| Crystal | System | Method | Remark | Ionization energy [eV] |
|---|---|---|---|---|
| ReMoS4 | sheet | GGA-PBEsol | - | 4.7 |
| GaTe | atomically thin sheet, +1.5% equibiaxial in-plane strain | HSE | - | 5.6 |
| GeSb₂S₄ | atomically thin sheet, -0.5% equibiaxial in-plane strain | optB88-vdW | doubtful | 5.2 |
| BiTeI | atomically thin sheet | LDA | doubtful | 5.7 |
| Ge₄SSeTe₂ | atomically thin sheet, +1% equibiaxial in-plane strain | GGA-PBE | doubtful | 4.5 |
| Mo₃WS₈ | atomically thin sheet, +3.2% equibiaxial in-plane strain | GGA-PBEsol | - | 5.6 |
| ZrPtSe₂Te₂ | atomically thin sheet | r²SCAN | doubtful | 4.7 |
| GeS₂ | atomically thin sheet, +0.8% equibiaxial in-plane strain | GGA-PBE | - | 5.7 |
| SnS2 | sheet | HSE06@PBE | - | 7.3 |
| GeS | sheet, -1.2% biaxial strain in its plane | PBE0@PBE | - | 5.9 |
| GaSe | sheet, +3% uniaxial strain in its plane, at right angles to a shortest lattice vector, other dimensions held | PBE+D3 | - | 5.8 |
| ZrSe₂ | atomically thin sheet | r²SCAN+rVV10 | - | 5.9 |
| WSSe | atomically thin sheet | PBEsol+SOC | doubtful | 4.9 |
| PbSnO2 | sheet, +2% uniaxial strain in its plane, at right angles to a shortest lattice vector | GGA-PBE | - | 4.6 |
| GeBiSbTe₄ | atomically thin sheet | GGA-PBEsol | doubtful | 5.1 |
| GeSb₂Te₄ | atomically thin sheet | HSE06@PBE | doubtful | 4.8 |